Q: What does LDA give for the (100) SnSrS₂ surface (P2₁/m, monoclinic) (film 12.6 angstroms in thickness) (remark: doubtful: it includes the strain energy of another functional's geometry)?
A: The surface energy is 0.69 J/m².

Q: What does GGA-PBEsol give for the (10-11) Co₆ScGe₄Si₂ surface (P6/mmm, hexagonal) (film 3.7 angstroms in thickness)?
A: The density of states within about 0.2 eV of the Fermi level is 0.867 states/eV per atom.